First-principles data

InLiMg (I4mm)
functional: a learned potential
height above the crystal of the lowest other structure that a search finds, as a learned potential, and not DFT, relaxes both: -23 meV per atom

H2SnTa3 (P42/mmc)
functional: a learned potential
height above the crystal of the lowest other structure that a search finds, as a learned potential, and not DFT, relaxes both: 31 meV per atom

AgCdMg (I4mm)
functional: a learned potential
height above the crystal of the lowest other structure that a search finds, as a learned potential, and not DFT, relaxes both: 0.0 meV per atom